First-principles data

At the r2SCAN meta-GGA level, RbKCuF6 [P312] shows a hull distance of 83 meV atom⁻¹, a cohesive energy of 3.32 eV atom⁻¹ and a ρ of 2.91 g/cc.
At the r2SCAN meta-GGA level, Ca3Pt4Ga4 [I-43m] shows a C11 of 154 GPa, a C12 of 78.4 GPa and a C44 of 28.9 GPa.
At the r2SCAN meta-GGA level, Ca5InGa2 [I4/mcm, tetragonal] shows a partial DOS of Ca 3d states at E_F per eV and Ca atom of 0.37, a partial DOS of In 5s states at E_F per eV and In atom of 0.006, a partial DOS of In 5p states at E_F per eV and In atom of 0.46, a partial DOS of Ga 4s states at E_F per eV and Ga atom of 0.007 and a partial DOS of Ga 4p states at E_F per eV and Ga atom of 0.81.
According to r2SCAN meta-GGA, SrBiO3 [C2/c, monoclinic] has a shear modulus of 50.9 GPa, a tensile modulus of 133 GPa, a lateral contraction ratio ν of 0.31, a ρ of 7.33 g/cc, a hydrostatic bulk modulus of 116 GPa and a universal anisotropy of 0.17.